DFT results

B3LYP-D4/C-PCM predicts that the fourth intermediate in the aqueous cleavage of the Si-N bond of Si(NHSiH3)2(NH2)-NH2 (a cluster model of silicon nitride) by water (helped by H2PO4⁻) (3 further explicit waters, etchant at 1 mol/L, associative path; at this point: adduct) has a Si–N_LG distance (LG: leaving group) of 2.015 Å.
CCSD(T)//ωB97X-D3(BJ) predicts that the ScCl2 + SiH3 dissociation channel of the isolated Sc(SiH3)Cl2 molecule (remark: not checked against measurements) has a D_0 of 2.68 eV.
rev-vdW-DF2//r2SCAN+rVV10 gives B2H6 on clean β-Ga2O3(010) (non-dissociative adsorption, θ = 0.73 nm⁻²) (remark: not checked against measurements; the surface is metastable, as it has a lower form; at best metastable, as a reacted form is lower in r2SCAN+rVV10) an E_slab+ads − E_slab − E_ads,free of -0.59 eV.
scalar-relativistic PBE0 gives the isolated neutral Ge–In diatomic system (spin-polarized (unrestricted), lowest state found) (remark: unlike r2SCAN's) a number of excess majority-spin electrons at a distance of 0.35 Å of 3.
HSE06 on r2SCAN+rVV10 geometries predicts that rock salt Al0.67Sc0.33N with compensating vacancies on 2.08% of the cation sites and compensating vacancies on 2.08% of the N sites (0 GPa, Al31Sc16N47 quasirandom supercell, single configuration) (remark: the same calculation in r2SCAN+rVV10 missed its lab check) has a total energy difference with respect to the wurtzite phase of 70.8 meV per formula unit.
rev-vdW-DF2 predicts that atomic P on the Al/Co-terminated CoAl(110) surface (1.5 P atoms/nm², most stable site) has a maximum relaxation distance of any host atom of 0.09 Å and an energy penalty for host lattice deformation of 0.12 eV.
optB88-vdW//rev-vdW-DF2 predicts that Rh–acac bond cleavage on Rh(211) (Rh(acac)(CO)2* → Rh(CO)2* + acac*) (acac: acetylacetonate) (remark: this method puts whole depositions too far uphill) has a ΔE of reaction with adsorbates at infinite separation of -0.22 eV.
harmonic transition-state theory on r2SCAN+rVV10//rev-vdW-DF2 predicts that the decomposition of adsorbed SiH3OC(CH3)(CHC(CH3)(O)) to adsorbed SiH2OC(CH3)(CHC(CH3)(O)) and an adsorbed hydrogen atom on the silicon-terminated (011) surface of IrSi (indexed with b < a < c) (remark: the same calculation in rev-vdW-DF2 missed its lab check on barriers; the saddle has no imaginary mode on a rigid slab; it probably has a faster way to split; the saddle is mainly another motion than the bond's breaking) has a log10(k_rev/s⁻¹) at 300 °C, per site at unit coverages of -8.1 and a log10 of the probability of reaction per surface impingement from the gas at 300 °C of 0.0.
optB88-vdW//r2SCAN+rVV10 predicts that the reaction O-H* + Ru(EtCp)2 → O-Ru(EtCp)* + EtCpH (Ru(EtCp)2 = bis(ethylcyclopentadienyl)ruthenium) at a full inhibitor layer of bis(dimethylamino)dimethylsilane (bound by SiMe2(NMe2)2 + H* → SiC4H12N* + C2H7N; 1.7 per nm²) on amorphous HfO2 with 6.7 OH/nm² (1.19 nm² periodic slab model) (remark: not checked against measurements; a surface atom is drawn up, over an unknown barrier; an unconfirmed saddle; one patch of a glass that a learned potential made) has a TS energy relative to separated reactants of 2.55 eV, a barrier height measured from the adsorbed state of 3.56 eV and a transition-state energy difference between the inhibited and uninhibited surfaces (inhibited − uninhibited, each at its best site) of 2.14 eV.
optB88-vdW//rev-vdW-DF2 predicts that the decomposition step of surface-bound cyclic C(CCH)CHCHCHCHCH to cyclic C(CCH)CCHCHCHCH plus adsorbed H on Mo(110) (remark: the same calculation in rev-vdW-DF2 missed its lab check) has an activation energy from the adsorbed reactant of 1.07 eV and a transition-state level on the energy profile, with the gas-phase reactant as zero of -4.13 eV.
r2SCAN ΔSCF on r2SCAN+rVV10 geometries gives a surface Ga atom (bonded to 4 O, and to F of the adsorbate; 1.5 Å below the adsorbate-free surface's top heavy atom) beside reacted F2 (split into F (on Ga and Zn) and F (on Ga)) on amorphous InGaZnO4 with 6.9 OH per nm² (coverage 0.86 per nm²) (remark: its lab check passed, but had no case like this; one small patch, and a learned potential made the glass; the surface is metastable, as it has a lower form; other products may be lower) a Ga 2p3/2 binding energy shift relative to the substrate peak of 0.88 eV, a Ga 2p3/2 CLS in the initial-state approximation, relative to the substrate peak of 0.36 eV and a screening component of the substrate-referenced gallium 2p3/2 binding-energy shift of 0.52 eV.
optB88-vdW//r2SCAN+rVV10 predicts that the reaction O-H* + SiMe2(tBu)(NMe2) → O-SiMe2(tBu)* + HNMe2 (SiMe2(tBu)(NMe2) = (tert-butyl)(dimethylamino)dimethylsilane) on amorphous Al2O3 with 7.2 OH/nm² (1.11 nm² periodic slab model) (remark: r2SCAN+rVV10 missed its lab check on barriers; one patch of a glass that a learned potential made; the saddle may be that of another motion; the slab has a lower form) has a barrier height measured from the adsorbed state of 1.20 eV and a TS energy relative to separated reactants of -0.05 eV.